| crystal | space group | case | experiment | method | result |
|---|---|---|---|---|---|
| lead carbonate (PbCO₃) | No. 9 | - | PbCO3 (Pnma): cohesive energy 2358.3 kJ/mol (298.15 K, atomisation enthalpy at 298 K); PbCO3 (cerussite, Pnma): density 6.6 g/cm³ (average for mineral) | r2SCAN | density ρ 6.24 g/cm^3; decomposition energy (negative if stable) 23 meV per atom; cohesive energy of the solid 5.26 eV per atom |
| Cs₂NaRhCl₆ | No. 225 | - | - | PBE | density ρ 3.51 g/cm^3; decomposition energy (negative if stable) -27 meV per atom; cohesive energy of the solid 3.16 eV per atom |
| Na₂MoF₆ | No. 12 | - | - | r2SCAN+U | density ρ 2.48 g/cm^3; decomposition energy (negative if stable) 51 meV per atom |
| lead phosphate (Pb₃(PO₄)₂) | No. 5 | - | Pb3(PO4)2 (low-temperature monoclinic, C2/c): density 7.38 g/cm³ (single crystal, directly measured density) | r2SCAN+rVV10 | density ρ 7.69 g/cm^3; decomposition energy (negative if stable) -16 meV per atom; cohesive energy of the solid 5.12 eV per atom |
| K₃Fe₄S₆ | No. 12 | - | - | r2SCAN | density ρ 3.02 g/cm^3; decomposition energy (negative if stable) 1 meV per atom; cohesive energy of the solid 3.97 eV per atom |
| AgHg₂GaF₆ | No. 2 | - | - | r2SCAN | density ρ 7.88 g/cm^3; decomposition energy (negative if stable) 10 meV per atom; cohesive energy of the solid 3.13 eV per atom |
| Na₂AuAs | No. 63 | - | - | r2SCAN | density ρ 5.89 g/cm^3; decomposition energy (negative if stable) -78 meV per atom; cohesive energy of the solid 2.70 eV per atom |
| W₆FeP₂ | No. 115 | non-spin-polarized | - | r2SCAN | density ρ 15.42 g/cm^3; cohesive energy of the solid 6.69 eV per atom; density of states at the Fermi energy 0.43 per eV per atom |
| NaMnC₄Sb | No. 63 | - | - | r2SCAN+rVV10 | density ρ 3.67 g/cm^3; decomposition energy (negative if stable) 60 meV per atom; cohesive energy of the solid 5.61 eV per atom; density of states at the Fermi energy 0.11 per eV per atom |
| RbVMoCl6 | P3m1 | - | - | r2SCAN+rVV10 | density ρ 2.96 g/cm^3; decomposition energy (negative if stable) 22 meV per atom; cohesive energy of the solid 3.86 eV per atom |
| double perovskite Ba₂CdTeO₆ | - | - | - | r2SCAN | density ρ 6.91 g/cm^3; decomposition energy (negative if stable) -81 meV per atom; cohesive energy of the solid 4.62 eV per atom |
| Pd₇Pt | No. 225 | - | - | PBE | density ρ 12.70 g/cm^3; decomposition energy (negative if stable) -7 meV per atom; cohesive energy of the solid 3.96 eV per atom; density of states at the Fermi energy 2.32 per eV per atom |